Relaxed structures from a DFT study of an O vacancy near the interface of Al2O3/SiO2 on Si(001)

They can include metastable forms and reference structures, such as a clean host or a free molecule. Learned potentials proposed many of the starting structures, and made any amorphous part.

A periodic cell (Al42H4O118Si118, charge +2), relaxed in r2SCAN:
282
Lattice="10.8885 0 0 0 10.8885 0 -0.3053 0.1939 35.7492" pbc="T T T"
Si 7.104 7.007 0.077
Si 1.141 6.475 0.244
Si 6.588 1.077 0.399
Si 3.62 3.479 0.507
Si 9.849 4.253 0.487
Si 4.272 9.909 0.484
Si 1.964 1.762 0.64
Si 9.215 9.127 0.785
Si 5.465 8.12 1.463
Si 2.74 5.365 1.596
Si 8.189 5.473 1.596
Si 5.462 2.669 1.718
Si 0.154 8.087 1.703
Si 8.168 0.021 1.772
Si 0.147 2.721 1.765
Si 2.886 0.106 1.996
Si 4.138 6.77 2.911
Si 6.85 4.096 2.985
Si 6.797 9.419 3.034
Si 9.624 1.359 3.062
Si 1.433 4.116 3.139
Si 9.534 6.79 3.065
Si 1.43 9.531 3.095
Si 4.251 1.413 3.3
Si 8.227 2.736 4.375
Si 5.486 5.449 4.358
Si 2.813 8.122 4.373
Si 8.2 8.155 4.432
Si 0.047 10.875 4.446
Si 2.804 2.782 4.519
Si 0.035 5.448 4.454
Si 5.565 10.832 4.506
Si 1.42 1.367 5.797
Si 6.927 1.355 5.793
Si 4.167 4.135 5.827
Si 9.565 4.07 5.799
Si 1.43 6.807 5.775
Si 6.839 6.786 5.772
Si 4.147 9.48 5.799
Si 9.568 9.526 5.797
Si 5.533 2.72 7.124
Si 8.208 5.447 7.142
Si 0.066 8.166 7.128
Si 2.784 10.88 7.134
Si 0.063 2.721 7.168
Si 2.779 5.467 7.173
Si 5.507 8.141 7.173
Si 8.248 10.895 7.181
Si 4.159 1.363 8.48
Si 9.609 1.353 8.538
Si 1.425 4.096 8.538
Si 6.852 4.093 8.502
Si 4.123 6.817 8.545
Si 9.594 6.808 8.498
Si 1.427 9.517 8.494
Si 6.875 9.522 8.528
Si 8.237 2.756 9.832
Si 2.83 2.734 9.866
Si 5.473 5.433 9.876
Si 0.063 5.48 9.896
Si 2.762 8.18 9.897
Si 8.26 8.168 9.889
Si 0.084 10.852 9.87
Si 5.471 10.869 9.861
Si 6.845 1.397 11.127
Si 1.486 1.318 11.168
Si 9.577 4.107 11.22
Si 6.847 6.8 11.199
Si 4.124 4.121 11.301
Si 1.411 6.85 11.304
Si 4.115 9.514 11.273
Si 9.658 9.487 11.287
Si 8.238 0.067 12.426
Si 0.145 2.717 12.436
Si 5.542 2.724 12.562
Si 8.174 5.459 12.581
Si 5.491 8.124 12.593
Si 2.756 10.875 12.644
Si 2.744 5.501 12.698
Si 0.105 8.155 12.798
Si 9.631 1.413 13.73
Si 6.886 9.613 13.751
Si 4.148 1.396 13.891
Si 1.307 4.066 13.951
Si 6.884 4.053 13.982
Si 9.51 6.709 14.055
Si 4.177 6.815 14.11
Si 1.485 9.598 14.22
Si 8.682 3.04 15.111
Si 8.386 8.5 15.115
Si 5.441 10.803 15.133
Si 2.942 2.933 15.182
Si 10.356 4.834 15.246
Si 5.263 5.091 15.341
Si 10.582 10.805 15.261
O 9.612 9.511 15.435
Si 3.238 8.523 15.479
O 4.046 4.047 15.626
O 4.424 9.62 15.626
H 6.097 0.518 16.321
O 8.302 2.207 16.495
O 2.347 2.334 16.582
H -0.133 5.137 16.649
O 7.67 8.356 16.592
O 10.463 0.654 16.726
O 5.811 5.395 16.841
O 3.009 8.148 17.082
Si 9.211 1.333 17.53
Si 8.072 7.849 18.047
O 7.886 6.265 18.088
Si 2.586 2.377 18.167
Si 6.501 5.441 18.284
O 3.919 10.406 18.254
O 8.347 0.287 18.392
O 9.838 2.44 18.535
Si 3.311 8.918 18.471
O 4.159 2.023 18.566
O 9.576 8.113 18.593
O 2.296 3.838 18.834
O 1.635 1.288 18.887
O 6.917 4.027 18.955
O 7.085 8.666 19.18
O 1.869 9.104 19.226
Si 4.366 0.619 19.333
O 5.662 6.175 19.414
O 4.206 8.305 19.635
Al 7.625 10.373 19.725
O 5.873 0.267 19.933
Si 9.941 2.738 20.09
Al 5.754 7.734 20.095
Si 9.698 8.039 20.216
O 0.094 3.937 20.3
Si 1.711 4.058 20.332
Al 1.542 1.054 20.58
Si 7.047 3.821 20.551
O 9.199 9.556 20.637
O 3.503 0.708 20.764
O 8.512 3.101 20.751
O 8.932 6.814 20.841
O 0.285 7.895 20.824
Si 1.554 8.833 20.754
O 10.546 1.363 20.869
O 2.16 5.453 20.921
O 5.883 2.84 21.053
O 2.157 2.695 21.24
O 7.833 0.464 21.37
Al 6.287 1.218 21.444
O 1.358 10.315 21.502
O 7.139 5.078 21.603
Al 9.534 10.963 21.677
O 6.093 7.936 21.811
O 2.506 8.222 21.944
Al 8.795 5.643 22.096
Al 2.835 6.451 22.125
Al 3.584 1.962 22.206
O 4.457 5.945 22.505
O 5.171 1.185 22.8
O 9.861 4.543 22.829
Al 6.254 6.054 22.985
Al 2.355 9.922 23.046
Al 5.599 8.676 23.28
O 10.08 10.8 23.294
O 2.668 0.826 23.407
O 3.359 3.2 23.528
O 8.073 6.479 23.49
O 4.045 9.527 23.568
O 2.307 5.876 23.733
Al 3.975 4.834 23.892
O 5.83 4.644 24.021
Al 4.86 0.155 24.163
O 0.513 2.48 24.216
O 6.369 10.063 24.156
Al 10.106 3.754 24.298
O 5.899 7.361 24.363
Al 10.222 1.164 24.465
Al 2.221 2.219 24.502
O -0.177 7.575 24.453
O 1.673 9.441 24.628
Al 8.968 7.272 24.732
O 8.965 2.353 24.823
Al 1.011 6.313 24.783
O 8.822 9.015 25.038
Al -0.151 9.331 25.164
O -0.073 4.978 25.354
Al 7.345 9.733 25.57
Al 5.874 4.32 25.736
O 4.041 4.718 25.685
Al 3.145 9.407 25.695
O -0.129 0.202 25.768
O 4.169 10.964 25.789
O 5.749 2.392 25.971
O 3.886 7.844 26.048
Al 7.611 2.269 26.082
O 7.621 4.048 26.127
Al 5.525 7.283 26.071
O 2.626 2.174 26.229
O 7.668 0.365 26.351
O 1.537 6.517 26.464
O 8.789 6.785 26.463
Al 4.3 1.735 26.823
O 6.231 5.85 26.783
O 6.512 8.674 26.813
O -0.193 9.066 27.014
Al 0.281 5.284 27.107
Al 3.263 4.661 27.224
Al 7.955 5.376 27.246
O 2.446 9.201 27.34
Al 2.615 7.429 27.542
Al 0.098 10.951 27.502
O 1.58 4.165 27.567
Al 9.681 7.814 27.634
O 9.607 4.507 27.743
O -0.154 2.009 27.893
O 7.961 2.209 27.922
Al 1.597 2.383 27.927
O 4.123 3.29 28.005
O 3.774 6.126 28.032
Al 7.975 0.492 28.08
O 1.722 0.566 28.08
O 10.644 6.536 28.34
O 4.361 0.671 28.415
Al 9.414 2.944 28.523
Al 2.998 10.349 28.502
Al 6.417 8.657 28.6
O 9.522 10.696 28.595
O 8.408 8.314 28.889
O 4.655 9.018 28.936
O 6.712 10.661 29.039
O 8.007 5.696 29.285
O 5.899 6.985 29.414
O 2.252 7.314 29.439
Al 9.896 5.39 29.592
Si 5.435 0.66 29.73
Al 4.019 6.68 29.73
O 2.212 2.799 29.757
Al 4.011 3.269 29.772
O 9.333 3.745 30.088
O 5.332 2.178 30.221
O 2.801 9.904 30.23
Si 9.763 10.876 30.246
O 0.704 4.965 30.379
Si 6.975 6.293 30.433
O 8.866 1.257 30.51
O 4.023 4.984 30.509
Si 8.94 8.122 30.497
O 0.422 10.954 30.466
Si 4.27 9.221 30.554
O 10.125 7.007 30.664
Al 1.157 6.859 30.785
Si 1.312 3.52 31.001
O 5.132 10.53 30.975
O 9.239 9.577 31.052
O 7.64 7.562 31.22
O 4.294 7.798 31.207
Al 9.377 2.649 31.446
Al 1.547 10.129 31.444
O 0.2 2.645 31.704
O 6.539 5.424 31.724
O 2.209 6.279 32.043
O 1.013 8.482 31.962
O 2.535 3.712 32.088
Si 3.292 5.144 32.065
O 8.235 2.787 32.663
O 2.294 10.982 32.706
O 4.412 5.377 33.173
Si 6.016 5.479 33.302
H 9.927 7.826 33.415
Si 0.422 8.305 33.524
Si 7.7 3.068 34.113
O 6.523 4.176 34.07
O 0.45 9.816 34.132
Si 1.812 10.755 34.208
O 6.414 6.728 34.282
O 1.244 7.336 34.544
O 7.053 1.764 34.809
H 3.638 3.873 34.826
O 1.403 1.252 34.916
O 8.932 3.623 34.988
O 2.937 9.864 34.983
O 10.579 5.563 35.614
O 7.97 8.381 35.606
O 5.155 0.198 35.661

A periodic cell (Al42H4O118Si118), relaxed in r2SCAN:
282
Lattice="10.8885 0 0 0 10.8885 0 -0.3053 0.1939 35.7492" pbc="T T T"
Si 7.166 7.053 0.065
Si 9.429 9.389 0.076
Si 1.07 6.645 0.31
Si 9.872 4.319 0.437
Si 6.678 1.055 0.533
Si 3.655 3.537 0.548
Si 4.321 9.934 0.488
Si 2.023 1.804 0.603
Si 5.504 8.133 1.464
Si 2.716 5.436 1.576
Si 8.21 5.502 1.595
Si 0.138 2.717 1.687
Si 10.836 8.227 1.653
Si 8.277 10.73 1.701
Si 5.479 2.676 1.761
Si 2.862 0.1 1.965
Si 4.144 6.796 2.895
Si 9.595 1.326 2.979
Si 6.869 4.119 2.986
Si 1.385 9.508 3.037
Si 6.835 9.452 3.021
Si 1.415 4.121 3.088
Si 9.568 6.819 3.051
Si 4.23 1.4 3.292
Si 8.246 2.724 4.336
Si 5.489 5.468 4.345
Si 2.8 8.145 4.339
Si 0.016 5.439 4.425
Si 8.194 8.145 4.415
Si 0.047 10.893 4.398
Si 2.782 2.786 4.488
Si 5.557 10.812 4.484
Si 1.426 6.803 5.734
Si 1.403 1.368 5.777
Si 6.92 1.355 5.753
Si 4.159 4.138 5.794
Si 9.568 4.057 5.781
Si 6.838 6.796 5.767
Si 4.132 9.487 5.786
Si 9.566 9.534 5.757
Si 5.528 2.719 7.093
Si 8.204 5.439 7.122
Si 2.772 5.471 7.146
Si 0.061 8.168 7.093
Si 2.768 10.884 7.117
Si 8.243 10.896 7.149
Si 0.053 2.714 7.158
Si 5.495 8.144 7.159
Si 9.598 1.345 8.523
Si 4.152 1.365 8.457
Si 1.419 4.096 8.517
Si 6.844 4.089 8.482
Si 4.115 6.814 8.528
Si 9.59 6.809 8.472
Si 1.414 9.515 8.474
Si 6.87 9.525 8.507
Si 2.823 2.733 9.848
Si 8.227 2.751 9.818
Si 5.464 10.87 9.843
Si 5.465 5.429 9.86
Si 0.055 5.48 9.877
Si 2.752 8.178 9.88
Si 8.253 8.165 9.869
Si 0.07 10.842 9.858
Si 6.835 1.394 11.117
Si 1.476 1.314 11.15
Si 9.569 4.104 11.204
Si 6.84 6.796 11.183
Si 4.117 4.118 11.288
Si 1.403 6.847 11.29
Si 4.108 9.512 11.257
Si 9.646 9.482 11.277
Si 0.136 2.711 12.426
Si 8.225 10.949 12.419
Si 5.532 2.721 12.554
Si 8.165 5.455 12.57
Si 5.483 8.12 12.579
Si 2.746 10.872 12.63
Si 2.735 5.497 12.687
Si 0.095 8.149 12.786
Si 9.62 1.407 13.724
Si 6.875 9.606 13.747
Si 4.137 1.391 13.886
Si 1.3 4.06 13.944
Si 6.874 4.049 13.976
Si 9.502 6.705 14.047
Si 4.17 6.811 14.103
Si 1.475 9.591 14.21
Si 8.672 3.034 15.103
Si 8.378 8.494 15.109
Si 5.428 10.795 15.124
Si 2.935 2.93 15.178
Si 10.347 4.828 15.237
Si 5.254 5.086 15.337
Si 10.572 10.798 15.253
Si 3.229 8.518 15.472
O 9.594 9.511 15.456
O 4.039 4.041 15.643
O 4.411 9.619 15.643
H 6.081 0.508 16.317
O 8.296 2.207 16.502
O 2.343 2.333 16.59
H 10.74 5.125 16.645
O 7.665 8.343 16.598
O 10.457 0.647 16.729
O 5.8 5.391 16.848
O 3.003 8.139 17.086
Si 9.207 1.328 17.524
Si 8.065 7.841 18.049
O 7.877 6.257 18.108
Si 2.58 2.37 18.171
Si 6.488 5.433 18.287
O 3.9 10.401 18.269
O 8.344 0.288 18.404
O 9.837 2.431 18.538
Si 3.306 8.906 18.472
O 4.152 2.018 18.58
O 9.567 8.1 18.609
O 1.632 1.281 18.899
O 2.29 3.828 18.851
O 6.907 4.02 18.964
O 7.079 8.658 19.188
O 1.866 9.079 19.238
Si 4.355 0.612 19.344
O 5.654 6.163 19.426
O 4.208 8.3 19.639
Al 7.615 10.367 19.727
O 5.863 0.258 19.942
Si 9.934 2.724 20.093
Al 5.75 7.723 20.106
Si 9.684 8.027 20.231
O 0.085 3.924 20.315
Si 1.703 4.043 20.347
Al 1.537 1.039 20.591
Si 7.041 3.812 20.558
O 9.185 9.544 20.651
O 3.498 0.702 20.778
O 8.507 3.091 20.755
O 0.272 7.888 20.838
Si 1.55 8.814 20.767
O 10.538 1.348 20.873
O 2.15 5.436 20.941
O 8.928 6.798 20.862
O 5.878 2.83 21.06
O 2.146 2.681 21.256
O 7.82 0.456 21.378
Al 6.272 1.208 21.456
O 1.361 10.298 21.51
O 7.131 5.063 21.618
Al 9.519 10.956 21.685
O 6.093 7.917 21.823
O 2.495 8.196 21.957
Al 8.785 5.628 22.119
Al 3.568 1.945 22.23
Al 2.823 6.429 22.153
O 4.446 5.922 22.526
O 5.165 1.182 22.82
O 9.84 4.518 22.853
Al 6.244 6.037 23.009
Al 2.363 9.908 23.058
Al 5.607 8.665 23.294
O 10.067 10.798 23.298
O 2.644 0.816 23.416
O 3.346 3.185 23.545
O 8.064 6.465 23.509
O 4.064 9.537 23.516
O 2.293 5.853 23.756
Al 3.971 4.812 23.917
O 5.828 4.622 24.039
Al 4.867 0.136 24.178
O 0.502 2.472 24.236
O 6.376 10.049 24.184
Al 10.087 3.738 24.33
O 5.883 7.345 24.378
Al 10.214 1.151 24.48
Al 2.211 2.202 24.527
O -0.184 7.554 24.46
O 1.681 9.42 24.638
O 8.956 2.333 24.849
Al 1 6.292 24.814
Al 8.96 7.251 24.759
O 8.815 8.997 25.045
Al -0.153 9.305 25.179
O -0.095 4.966 25.38
Al 7.347 9.721 25.608
O 4.039 4.692 25.703
Al 3.122 9.402 25.747
O -0.117 0.184 25.77
Al 5.878 4.302 25.76
O 4.157 10.941 25.792
O 5.752 2.365 25.997
Al 7.617 2.252 26.135
Al 5.509 7.272 26.095
O 3.873 7.843 26.051
O 2.623 2.148 26.245
O 7.622 4.031 26.159
O 7.697 0.342 26.399
O 1.525 6.499 26.485
O 8.777 6.765 26.481
O 6.226 5.835 26.788
O 6.495 8.664 26.831
Al 4.294 1.72 26.857
O -0.202 9.04 27.007
Al 0.262 5.255 27.142
Al 3.264 4.645 27.247
Al 7.952 5.358 27.296
O 2.421 9.184 27.374
Al 0.1 10.938 27.506
O 1.581 4.145 27.564
Al 2.588 7.409 27.58
Al 9.666 7.803 27.654
O 9.606 4.466 27.801
O -0.17 2.003 27.929
O 7.957 2.195 27.958
Al 1.58 2.37 27.962
O 4.124 3.274 28.025
O 3.78 6.12 28.027
O 1.71 0.548 28.097
Al 8.007 0.477 28.139
O 10.631 6.525 28.343
O 4.341 0.648 28.43
Al 9.396 2.909 28.644
Al 6.389 8.668 28.626
Al 2.969 10.322 28.56
O 9.569 10.659 28.615
O 8.403 8.328 28.891
O 4.618 9.016 28.954
O 6.706 10.646 29.05
O 7.992 5.714 29.265
O 5.888 6.994 29.407
O 2.247 7.277 29.443
Al 9.893 5.404 29.627
Si 5.418 0.636 29.748
O 2.197 2.788 29.748
Al 4.015 6.667 29.74
Al 4.001 3.251 29.802
O 5.327 2.157 30.225
O 9.285 3.798 30.173
O 2.754 9.873 30.271
Si 9.822 10.895 30.265
O 8.948 1.332 30.382
O 0.702 4.96 30.376
Si 6.967 6.307 30.432
O 4.026 4.972 30.498
Si 8.931 8.15 30.51
Si 4.226 9.21 30.587
O 0.456 10.987 30.582
O 10.103 7.019 30.665
Al 1.168 6.895 30.836
Si 1.313 3.523 31.005
O 9.215 9.62 31.045
O 5.131 10.499 30.981
O 7.617 7.592 31.205
O 4.28 7.775 31.213
Al 9.378 2.654 31.495
Al 1.569 10.18 31.624
O 0.203 2.657 31.716
O 6.549 5.425 31.705
O 1.045 8.44 31.896
O 2.57 3.672 32.055
Si 3.304 5.118 32.072
O 2.202 6.228 32.064
O 2.684 0.237 32.575
O 8.236 2.584 32.704
O 4.428 5.356 33.157
Si 6.033 5.448 33.309
H 9.882 8.097 33.34
Si 0.401 8.474 33.486
O 0.73 10.084 33.595
O 6.516 4.09 33.97
Si 7.736 3.041 34.136
Si 2.106 10.928 34.061
O 6.413 6.664 34.297
O 1.141 7.567 34.594
O 1.627 1.373 34.807
O 8.971 3.783 34.856
H 3.691 3.899 34.866
O 3.036 9.919 34.919
O 7.145 1.811 34.961
O 7.962 8.376 35.473
O -0.284 5.648 35.606
O 5.187 0.259 35.706

A periodic cell (Al42H4O118Si118, charge +2), relaxed in HSE06:
282
Lattice="10.8885 0 0 0 10.8885 0 -0.3053 0.1939 35.7492" pbc="T T T"
Si 7.098 6.99 0.098
Si 1.133 6.465 0.259
Si 6.585 1.072 0.423
Si 3.614 3.473 0.535
Si 9.843 4.246 0.499
Si 4.276 9.903 0.498
Si 1.965 1.752 0.659
Si 9.197 9.102 0.822
Si 5.463 8.11 1.479
Si 2.729 5.357 1.618
Si 8.186 5.462 1.616
Si 5.454 2.658 1.742
Si 0.15 8.073 1.724
Si 8.16 0.013 1.795
Si 0.142 2.712 1.774
Si 2.885 0.095 2.009
Si 4.132 6.762 2.923
Si 6.845 4.086 3.001
Si 6.79 9.409 3.049
Si 9.622 1.35 3.075
Si 9.53 6.779 3.083
Si 1.427 9.522 3.108
Si 1.423 4.106 3.151
Si 4.245 1.402 3.318
Si 8.224 2.727 4.385
Si 5.48 5.441 4.367
Si 2.809 8.113 4.383
Si 8.195 8.146 4.443
Si 2.797 2.773 4.528
Si 0.028 5.436 4.467
Si 5.559 10.82 4.519
Si 0.044 10.866 4.456
Si 6.922 1.346 5.798
Si 1.414 1.358 5.804
Si 4.16 4.127 5.832
Si 9.559 4.06 5.808
Si 1.425 6.798 5.78
Si 6.833 6.778 5.778
Si 4.14 9.471 5.808
Si 9.563 9.518 5.803
Si 5.528 2.711 7.125
Si 8.202 5.439 7.146
Si 0.062 8.158 7.131
Si 2.778 10.872 7.138
Si 0.057 2.712 7.172
Si 2.773 5.46 7.175
Si 5.502 8.133 7.176
Si 8.244 10.888 7.184
Si 9.603 1.345 8.539
Si 4.154 1.357 8.479
Si 1.42 4.089 8.538
Si 6.846 4.085 8.501
Si 4.117 6.81 8.545
Si 9.589 6.801 8.498
Si 1.421 9.51 8.494
Si 6.87 9.516 8.528
Si 8.232 2.749 9.829
Si 2.827 2.729 9.862
Si 5.467 5.426 9.87
Si 0.059 5.474 9.892
Si 2.758 8.174 9.894
Si 8.256 8.162 9.885
Si 0.078 10.844 9.866
Si 5.467 10.864 9.857
Si 6.839 1.391 11.121
Si 1.482 1.311 11.155
Si 9.573 4.101 11.212
Si 6.84 6.794 11.189
Si 4.12 4.118 11.296
Si 1.408 6.845 11.297
Si 4.113 9.51 11.267
Si 9.653 9.48 11.28
Si 0.144 2.712 12.423
Si 8.232 10.948 12.416
Si 5.539 2.722 12.552
Si 8.169 5.454 12.565
Si 5.487 8.117 12.582
Si 2.751 10.873 12.629
Si 2.742 5.5 12.69
Si 0.103 8.151 12.785
Si 9.627 1.41 13.712
Si 6.88 9.605 13.741
Si 4.139 1.396 13.876
Si 1.306 4.063 13.935
Si 6.882 4.053 13.966
Si 9.506 6.706 14.031
Si 4.174 6.816 14.103
Si 1.481 9.595 14.201
Si 8.684 3.04 15.085
Si 8.389 8.493 15.1
Si 5.432 10.801 15.108
Si 2.942 2.937 15.171
Si 10.351 4.832 15.214
Si 10.579 10.8 15.238
Si 5.266 5.093 15.33
O 9.624 9.496 15.387
Si 3.232 8.528 15.467
O 4.047 4.052 15.594
O 4.413 9.625 15.606
H 6.089 0.522 16.29
O 8.311 2.214 16.473
O 2.356 2.356 16.58
H 10.744 5.139 16.617
O 7.696 8.359 16.587
O 10.448 0.639 16.705
O 5.812 5.383 16.833
O 3.001 8.16 17.07
Si 9.205 1.331 17.508
Si 8.076 7.851 18.045
O 7.878 6.27 18.078
Si 2.6 2.388 18.162
Si 6.497 5.444 18.277
O 3.905 10.411 18.253
O 8.335 0.29 18.367
O 9.835 2.429 18.519
Si 3.309 8.92 18.462
O 4.169 2.023 18.55
O 9.575 8.104 18.601
O 2.32 3.843 18.841
O 1.649 1.302 18.881
O 6.92 4.04 18.958
O 7.089 8.667 19.174
O 1.874 9.091 19.227
Si 4.364 0.623 19.323
O 5.66 6.181 19.402
O 4.216 8.309 19.614
Al 7.625 10.38 19.705
O 5.869 0.268 19.919
Si 9.949 2.735 20.07
Al 5.755 7.735 20.088
Si 9.692 8.048 20.222
O 0.106 3.928 20.28
Si 1.72 4.054 20.331
Si 7.062 3.828 20.55
Al 1.55 1.059 20.571
O 9.192 9.567 20.626
O 8.531 3.117 20.738
O 3.509 0.724 20.754
O 10.552 1.361 20.847
O 0.277 7.918 20.832
Si 1.559 8.834 20.755
O 2.157 5.444 20.931
O 8.938 6.825 20.859
O 5.904 2.844 21.05
O 2.158 2.694 21.243
O 7.828 0.473 21.341
Al 6.28 1.218 21.426
O 1.381 10.319 21.498
O 7.145 5.08 21.608
Al 9.524 10.979 21.659
O 6.079 7.93 21.809
O 2.502 8.215 21.944
Al 8.795 5.651 22.108
Al 2.83 6.444 22.134
Al 3.582 1.96 22.208
O 4.45 5.94 22.515
O 5.171 1.183 22.789
O 9.859 4.557 22.847
Al 6.249 6.056 22.988
Al 2.357 9.922 23.047
Al 5.596 8.672 23.278
O 10.058 10.834 23.275
O 2.678 0.825 23.411
O 3.36 3.198 23.529
O 8.07 6.489 23.498
O 4.044 9.525 23.558
O 2.304 5.875 23.742
Al 3.978 4.831 23.898
O 5.83 4.65 24.029
Al 4.85 0.152 24.148
O 0.515 2.48 24.223
O 6.362 10.06 24.155
Al 10.112 3.757 24.306
O 5.892 7.362 24.363
Al 10.217 1.169 24.464
Al 2.224 2.218 24.502
O -0.174 7.575 24.475
O 1.677 9.445 24.63
Al 8.969 7.277 24.739
O 8.973 2.365 24.837
Al 1.013 6.311 24.795
O 8.825 9.019 25.043
Al -0.145 9.324 25.186
O -0.069 4.98 25.364
Al 7.345 9.742 25.566
Al 5.877 4.327 25.743
O 4.045 4.72 25.69
Al 3.148 9.416 25.699
O -0.133 0.199 25.763
O 4.168 10.972 25.777
O 5.754 2.404 25.985
Al 7.615 2.281 26.092
O 7.62 4.056 26.139
Al 5.527 7.289 26.07
O 3.891 7.856 26.055
O 2.627 2.177 26.227
O 7.668 0.372 26.351
O 1.547 6.512 26.472
O 8.791 6.788 26.468
Al 4.298 1.745 26.819
O 6.236 5.859 26.783
O 6.515 8.681 26.81
O -0.189 9.07 27.021
Al 0.28 5.284 27.115
Al 3.26 4.669 27.224
Al 7.958 5.383 27.254
O 2.45 9.208 27.342
Al 2.623 7.436 27.544
Al 0.099 10.967 27.498
O 1.581 4.167 27.565
Al 9.682 7.819 27.634
O 9.609 4.509 27.764
O -0.15 2.016 27.905
O 7.973 2.213 27.921
Al 1.602 2.391 27.929
O 4.11 3.292 28.005
O 3.777 6.131 28.035
Al 7.98 0.499 28.078
O 1.721 0.573 28.079
O 10.645 6.542 28.336
O 4.357 0.674 28.409
Al 2.994 10.356 28.506
Al 9.416 2.942 28.553
Al 6.417 8.667 28.595
O 9.528 10.697 28.586
O 8.409 8.325 28.884
O 4.658 9.031 28.935
O 6.711 10.675 29.032
O 8.009 5.713 29.286
O 5.905 7.004 29.415
O 2.259 7.321 29.44
Al 9.894 5.405 29.591
Si 5.43 0.663 29.72
Al 4.02 6.689 29.732
O 2.209 2.818 29.756
Al 4.007 3.275 29.77
O 9.331 3.769 30.108
O 5.323 2.179 30.211
O 2.804 9.91 30.236
Si 9.774 10.886 30.233
O 0.704 4.984 30.385
Si 6.981 6.315 30.432
O 8.904 1.292 30.462
O 4.032 4.989 30.506
Si 8.943 8.14 30.489
Si 4.274 9.229 30.548
O 0.428 10.94 30.472
O 10.133 7.033 30.653
Al 1.165 6.863 30.785
Si 1.317 3.541 30.999
O 9.223 9.601 31.039
O 5.135 10.537 30.968
O 7.651 7.576 31.218
O 4.301 7.809 31.2
Al 9.392 2.658 31.453
Al 1.551 10.124 31.457
O 0.211 2.663 31.702
O 6.545 5.449 31.722
O 2.228 6.287 32.034
O 1.018 8.48 31.979
O 2.542 3.724 32.081
Si 3.305 5.15 32.059
O 8.267 2.708 32.69
O 2.289 10.975 32.722
O 4.422 5.369 33.171
Si 6.025 5.474 33.299
H 9.929 7.832 33.426
Si 0.427 8.301 33.54
O 6.538 4.153 34.024
Si 7.71 3.047 34.117
O 0.461 9.806 34.156
Si 1.819 10.748 34.225
O 6.416 6.699 34.307
O 1.235 7.324 34.561
O 7.053 1.767 34.842
O 1.41 1.242 34.937
H 3.638 3.886 34.859
O 8.924 3.632 34.994
O 2.948 9.863 34.995
O 10.57 5.559 35.636
O 7.965 8.364 35.632
O 5.162 11.076 35.684
